With DFT-r2SCAN, we obtain for the monoclinic NiHf$_2$GeSi (010) surface in C2/m (3.9 Å film) a workfunction of 4.44 eV.

Calculations on the (110) surface of Ag3Cu7 in P4/mmm (6.0 Å film) with HSE12s yield a calculated bandgap energy of 0.00 eV.